With PBEsol, we obtain for LaYFe2CSi2 (Cm) (-1.2% uniaxial strain along [010]) an atomic volume of 15.9 Å³/atom.

With HSE06, we obtain for MnCu14Ge (P4/mmm) an atomic volume of 12.4 Å³/atom.